According to r2SCAN, orthorhombic Cd₅Cu (space group Pmmm, no. 47) (lattice fixed to that of Ag₅Cu) has a mean nearest-neighbour (NN) spacing of 2.768 Å and an avg. NN distance at the Cd site (12 neighbors) of 2.864 Å.
According to r2SCAN, trigonal Hg₃S₂Se (space group P31m, no. 157) (lattice fixed to that of Cd₃S₂Se) has a mean nearest-neighbour (NN) spacing of 2.561 Å and an avg. NN distance at the Hg site (4 neighbors) of 2.583 Å.
At the r2SCAN+D3(BJ) level, Y4Se3SCl4 (space group Fmm2) (+2.25% shear strain between [100] and [001]) shows a mean nearest-neighbour (NN) spacing of 2.703 Å, a smallest first-neighbour distance of yttrium of 2.651 Å and a maximum first-shell Y–neighbour separation r_max of 2.868 Å.
At the r2SCAN level, tetragonal BeAg₂GeS₄ (space group I-4, no. 82) (shear strain of +3.38% between the [110] and [001] directions) shows a mean nearest-neighbour (NN) spacing of 2.235 Å, a smallest first-neighbour distance of sulfur of 2.104 Å and a maximum first-shell S–neighbour separation r_max of 2.587 Å.
According to PBEsol, TiSiO4 (space group I-4) (+3% biaxial strain in the (001) plane, other dimensions held) has a mean nearest-neighbour (NN) spacing of 1.683 Å and a maximum first-shell O–neighbour separation r_max of 1.832 Å.
According to r2SCAN, orthorhombic NiSbSe (space group Pmn2₁, no. 31) (lattice fixed to that of CuSbSe) has a mean nearest-neighbour (NN) spacing of 2.578 Å and an avg. NN distance at the Ni site (6 neighbors) of 2.591 Å.
At the r2SCAN level, GaAlN2 (space group P4/nmm) (+4.5% shear strain between [110] and [001]) shows a mean nearest-neighbour (NN) spacing of 2.024 Å, a smallest first-neighbour distance of aluminum of 1.993 Å and a maximum first-shell Al–neighbour separation r_max of 2.070 Å.
At the PBEsol level, rock-salt SnSe (space group Fm-3m, no. 225) (uniaxial ε_[110] = +2.4%, ε_⊥ = 0) shows a mean nearest-neighbour (NN) spacing of 2.973 Å, a smallest first-neighbour distance of selenium of 2.973 Å and a maximum first-shell Se–neighbour separation r_max of 3.009 Å.
At the r2SCAN+D3(BJ) level, 1T-HfS₂ (space group P-3m1, no. 164) (shear strain of +2.4% between the [1-100] and [11-20] directions) shows a mean nearest-neighbour (NN) spacing of 2.524 Å, a smallest first-neighbour distance of hafnium of 2.524 Å and a maximum first-shell Hf–neighbour separation r_max of 2.545 Å.
At the r2SCAN level, V2CGe (space group P63/mmc) (+3.38% shear strain between [1-100] and [11-20]) shows a mean nearest-neighbour (NN) spacing of 2.162 Å, a smallest first-neighbour distance of vanadium of 2.016 Å and a maximum first-shell V–neighbour separation r_max of 2.055 Å.
According to r2SCAN, hexagonal BaP (space group P-6m2, no. 187) (lattice fixed to that of CaP) has a mean nearest-neighbour (NN) spacing of 2.622 Å and an avg. NN distance at the Ba site (6 neighbors) of 2.949 Å.
At the r2SCAN level, BaZnSi3 (space group I-4m2) (on the lattice of BaZnAl3) shows a mean nearest-neighbour (NN) spacing of 2.759 Å and a mean distance between the Si site and its first-shell neighbors of 2.656 Å.
According to r2SCAN, delta′-Ti₂N (-3% biaxial strain parallel to (100), zero out-of-plane strain) has a mean nearest-neighbour (NN) spacing of 2.010 Å, a smallest first-neighbour distance of nitrogen of 2.007 Å and a maximum first-shell N–neighbour separation r_max of 2.068 Å.
At the r2SCAN level, monoclinic MoAs₂ (space group C2/m, no. 12) (+1.6% biaxial strain parallel to (001), zero out-of-plane strain) shows a mean nearest-neighbour (NN) spacing of 2.576 Å, a smallest first-neighbour distance of arsenic of 2.485 Å and a maximum first-shell As–neighbour separation r_max of 2.991 Å.
According to HSE06, Li2MnSnSe4 (space group I-4) (+3% biaxial strain in the (001) plane, other dimensions held) has a mean nearest-neighbour (NN) spacing of 2.583 Å, a smallest first-neighbour distance of manganese of 2.589 Å and a maximum first-shell Mn–neighbour separation r_max of 2.589 Å.
At the PBEsol level, monoclinic SiIn (space group Cm, no. 8) (lattice fixed to that of SiSn) shows a mean nearest-neighbour (NN) spacing of 2.617 Å and a mean distance between the In site and its first-shell neighbors of 3.000 Å.
According to HSE06, orthorhombic Ag₂O₃ (space group Fdd2, no. 43) (uniaxial ε_[001] = +3%, ε_⊥ = 0) has a mean nearest-neighbour (NN) spacing of 1.962 Å, a smallest first-neighbour distance of silver of 1.938 Å and a maximum first-shell Ag–neighbour separation r_max of 2.053 Å.
According to r2SCAN, orthorhombic Ga₅AlAs₄Sb₂ (space group Pmm2, no. 25) (lattice fixed to that of Ga₅AlP₄Sb₂) has a mean nearest-neighbour (NN) spacing of 2.432 Å and an avg. NN distance at the As site (4 neighbors) of 2.418 Å.
At the r2SCAN level, tetragonal In₂GaAl₃As₆ (space group P-4m2, no. 115) (lattice fixed to that of In₂GaAl₃Sb₆) shows a mean nearest-neighbour (NN) spacing of 2.700 Å and an avg. NN distance at the As site (4 neighbors) of 2.727 Å.
According to r2SCAN, hexagonal GaBr₂I (space group P6₃/mmc, no. 194) (-1.5% biaxial strain parallel to (11-20), zero out-of-plane strain) has a mean nearest-neighbour (NN) spacing of 2.806 Å, a smallest first-neighbour distance of gallium of 3.088 Å and a maximum first-shell Ga–neighbour separation r_max of 3.091 Å.
At the r2SCAN level, orthorhombic Mg₆CdO₇ (space group Immm, no. 71) (lattice fixed to that of Mg₆ZnO₇) shows a mean nearest-neighbour (NN) spacing of 2.054 Å and an avg. NN distance at the Cd site (6 neighbors) of 2.219 Å.
According to r2SCAN, tetragonal Sr₂Li₃Al₄Si (space group P-4m2, no. 115) (lattice fixed to that of Sr₂Zn₃Al₄Si) has a mean nearest-neighbour (NN) spacing of 2.735 Å and a mean distance between the Li site and its first-shell neighbors of 2.606 Å.
According to r2SCAN, VS (space group P-6m2) (on the lattice of NbS) has a mean nearest-neighbour (NN) spacing of 2.524 Å and an avg. NN distance at the V site (6 neighbors) of 2.524 Å.
At the r2SCAN level, BaRhAg2 (space group R3m) (remark: doubtful: two programs disagree under PBEsol) shows a mean nearest-neighbour (NN) spacing of 2.764 Å and a c-axis length of 16.12 Å.